a-Si$_2$N$_2$O surface with 1.7 NH$_2$ nm⁻², 3.4 OH nm⁻² and 3.4 NH nm⁻², reaction O-H* + SiCl4 → O-SiCl3* + HCl, 1.18 nm² surface unit cell | HSE06-D3(BJ)//r²SCAN+rVV10 (remark: not checked against measurements; its edge-sharing tetrahedra may be unusually reactive; one patch of a glass that a learned potential made; the slab has a lower form) | reaction energy (from the separated reactants to the adsorbed products): -0.73 eV | reaction energy (from the separated reactants to the separated products): -0.73 eV | desorption energy of the gaseous product: 0.01 eV
dissociation of Al(CH$_3$CH(CH$_2$)CH$_3$)3I* into Al(CH$_3$CH(CH$_2$)CH$_3$)3* and I* on Al/Sc-terminated Al$_3$Sc(111) | RPBE//rev-vdW-DF2 (remark: this method puts whole depositions too far uphill; an adsorbate has partly split) | reaction energy (each species adsorbed separately): -0.17 eV
amorphous Al$_2$O$_3$ with 7.2 OH per 100 Å² of surface, reaction O-H* + AlMe3 → O-AlMe2* + CH4 (AlMe3 = trimethylaluminium) at a full inhibitor layer of acetic acid (bound by AcOH + OH* → C2H3O2* + H2O; 5.4 per nm²), 1.11 nm² surface unit cell | rev-vdW-DF2//r²SCAN+rVV10 (remark: not checked against measurements; one patch of a glass that a learned potential made; the reference layer relaxed to a lower form; the slab has a lower form) | reaction energy (from the separated reactants to the adsorbed products): -0.07 eV | reaction energy (from the separated reactants to the separated products): -1.66 eV
hydrogenated amorphous silicon carbonitride (a-SiCN:H, 39 at.% H, Si$_{36}$N$_{22}$C$_{28}$H$_{54}$ cell), reaction Si-N + NH3 → Si-NH2 + H-N of one molecule with one Si-N bond, attack on Si with 2 N and 2 C neighbours at one 1.77 Å bond selected for a low-lying transition state, the departing N having 1 H and 2 Si neighbours at 116° and 118° to the bond | r²SCAN on r²SCAN+rVV10 geometries (remark: the same calculation in r2SCAN+rVV10 missed its lab check on reaction energies; the glass is a bond-switching model) | reaction energy (from the free gas and the empty glass, negative if favourable): -0.06 eV